At the HSE06 on r²SCAN+rVV10 geometries level, (Zn, Si) co-doped layered hexagonal AlN with 8.33% Zn and 8.33% Si on the cation sites, layers held flat (lattice-matched in plane to wurtzite (0001), biaxially strained by 0%, one SQS supercell (Al₄₀Zn₄Si₄N₄₈)) (remark: this method missed its lab check) shows a calculated E_g (counting any defect levels) of 4.5 eV. At the scalar-relativistic MP2 level, the Ne–Tc pair (neutral atoms, isolated) (lowest electronic state found, classical scattering, repulsive part of the potential, vs. center-of-mass energy) (remark: not checked against measurements) shows a diffusion cross section at 100 eV of 3.13 Å², a diffusion cross section at 300 eV of 1.78 Å², a diffusion cross section at 1000 eV of 0.908 Å² and a diffusion cross section at 3000 eV of 0.424 Å². According to r²SCAN+rVV10, SiMe2Cl2 adsorbed on α-quartz SiO2(0001) with 9.7 geminal silanols per nm² (molecular adsorbate, areal density 0.70 nm⁻²) has an adsorbate charge state from Bader charge analysis (net charge, electron gain negative) of 0.01 e and a VL shift upon adsorption of -0.48 eV. At the HSE06 ΔSCF on r²SCAN geometries level, Mg-site Ga in periclase (magnesium oxide) (charge +1, atom: Mg with 6 O at 2.08 to 2.20 Å, 4.2 Å from the defect) (remark: such values missed their lab check, which had only other elements; the frozen core may make Mg's shifts 10 to 20% too large) shows an E_B(Mg 2p) − E_B(Mg 2p, perfect crystal) of 0.44 eV. At the r²SCAN level, a Si dangling bond (backed by three Si, a centre of the Pb family) near the interface of interface between Si₂N₂O and Si(001) (0.8 Å into the Si from interface 1, total charge 0, reaction: Si-H + HF → Si-F + H2) (remark: one path at one site in one model; an end point may not be fully relaxed; only H's modes are counted, with one too many at the saddle; not checked against measurements) shows a ZPE correction to E_a,fwd with ordinary hydrogen (protium) of -0.126 eV, a zero-point energy correction to the forward activation energy, with deuterium of -0.089 eV, a ΔE_ZPE,rev (H) of -0.007 eV, a zero-point contribution to the barrier of the back reaction with deuterium of -0.005 eV, a ZPE correction to ΔE_rxn with ordinary hydrogen (protium) of -0.119 eV and a difference in zero-point energy between products and reactants, with deuterium of -0.084 eV. According to PBEsol on r²SCAN geometries, an K atom inserted into amorphous Ti₃₇Al₂₇C₃₆ (seeded in the largest open-volume sites and relaxed, site-averaged) (remark: the same calculation in r2SCAN missed its lab check; a learned potential made the glass; the glass settled further at some sites; other atoms move most in some hops; some hops end in hardly any well; single hops understate the barrier to diffusion) has a lowest barrier for a single hop of 1.45 eV and a saddle-point energy of the lowest-barrier hop relative to bulk K of 4.20 eV. According to HSE06, wurtzite ZnO with Cd on 25% of the cation sites (stress-free, one quasi-random Zn36Cd12O48 cell) (remark: the same calculation in r2SCAN+rVV10 missed its lab check) has an ε∞ (E ⊥ c) of 3.97 and an ε_zz^∞ (z ∥ c) of 4.03. According to scalar-relativistic LDA, an isolated pair of neutral Li and In atoms (lowest electronic state found, relative to the separate atoms) (remark: not checked against measurements) has a two-body interaction energy at 0.1 Å separation of 9838.3 eV, a two-body interaction energy at 0.125 Å separation of 6780.9 eV, a two-body interaction energy at 0.15 Å separation of 4932.1 eV, a two-body interaction energy at 0.2 Å separation of 2927.6 eV, a two-body interaction energy at 0.25 Å separation of 1886.9 eV and a two-body interaction energy at 0.3 Å separation of 1256.7 eV. At the a collision-limit estimate on PBE0-D3(BJ) level, the gas-phase reaction NiCl2(OMe2) → NiCl2 + Me2O (remark: not checked against measurements) shows a log10(k∞,max/s⁻¹) at 200 °C of 7.5, a log10(k∞,max/s⁻¹) at 300 °C of 9.0 and a log10(k∞,max/s⁻¹) at 400 °C of 10.1. At the r²SCAN+rVV10 level, a 5-layer stack of MoS2 in AbA BcB CaC AcA BaB stacking (sites labeled bottom to top, uppercase for anions and lowercase for cations) shows an interlayer distance between the facing atomic planes of layers 1 and 2 from the bottom of 3.100 Å, an interlayer distance between the facing atomic planes of layers 2 and 3 from the bottom of 3.091 Å, an interlayer distance between the facing atomic planes of layers 3 and 4 from the bottom of 3.110 Å and an interlayer distance between the facing atomic planes of layers 4 and 5 from the bottom of 3.100 Å. At the r²SCAN+rVV10 with HSE06 band edges + a hydrogenic model with r²SCAN's band mass level, B in an interstitial position in indium antimonide-I (remark: an unsure finite-size correction; a lower state may be missing; spin-orbit coupling matters here, and is left out; this method missed its lab check) shows a (+/0) charge transition level above the VBM of 0.36 eV and a (+/0) charge transition level below the CBM of 0.00 eV. According to PBEsol, anatase TiO2 ((100) film at 0% biaxial strain, space group I41/amd, the ideal anatase cell's axes, single domain at 0 K and fixed strain) (remark: the same calculation in r2SCAN+rVV10 missed its lab check) has an effective dielectric constant perpendicular to the film plane over a ±1 MV/cm field range of 62.8, a through-thickness polarization induced by a 1 MV/cm field of 5.47 μC cm⁻² and an electrostatic energy density stored at 1 MV/cm along the film normal of 2.75 J/cm³. At the LAK ΔSCF on r²SCAN geometries level, an In atom (with a share of the trapped electrons; neighbours O at 2.22, 2.27, 2.29, 2.31, 2.35 and 2.44 Å; nearest metal Ga at 2.62 Å; 2.78 Å from the defect) at interstitial H (charge -1; as a hydroxyl; nearest metals Ga at 2.3 Å, Ga at 2.6 Å, Ga at 2.7 Å, In at 2.8 Å and Ga at 3.1 Å) in amorphous InGaO_x (In/Ga = 1/2) (remark: not checked against measurements; a learned potential made the glass; metals trap two of the electrons, and in HSE06 such forms are almost never as stable as charge +1; includes a lasting rearrangement of the glass; without the cell's charged background, about 0.2 eV higher per unit of positive charge) shows a core-electron binding energy shift ΔCEBE of In 3d from the In mean in the defect-free film of -0.43 eV. According to r²SCAN+rVV10//rev-vdW-DF2, SiCl₂CH₃* → CH₃* + SiCl₂* on Si-terminated CoSi₂(111) (remark: the same calculation in rev-vdW-DF2 missed its lab check) has a transition-state energy relative to the adsorbed reactant of 0.79 eV. At the vdW-DF2 level, Mo(CO)₆ adsorbed on W(110)-(2×1)-O with 0.5 ML O in threefold hollows (molecular adsorbate, areal density 0.88 nm⁻²) (remark: at best metastable, as a reacted form is lower in r2SCAN+rVV10; a bond of the surface opens) shows a shortest C-W bond length between adsorbate and surface of 2.10 Å. According to transition-state theory on r²SCAN+rVV10, one H2 molecule in glassy Nb₂O₅ (diffusion bottleneck of a single cell, in an Nb6O6 ring, centered 1.95 Å from the closest atom of the guest-free glass, closest contact d(H–O) = 1.93 Å) (remark: not checked against measurements; a learned potential made the glass; uncertain by an order of magnitude or more; a real film may be far more permeable) has a log₁₀[P/(mol m⁻¹ s⁻¹ Pa⁻¹)] (that cell, dilute gas, 25 °C) of -26.7, a log₁₀[P/(mol m⁻¹ s⁻¹ Pa⁻¹)] (that cell, dilute gas, 200 °C) of -21.7 and a log₁₀[P/(mol m⁻¹ s⁻¹ Pa⁻¹)] (that cell, dilute gas, 400 °C) of -19.1.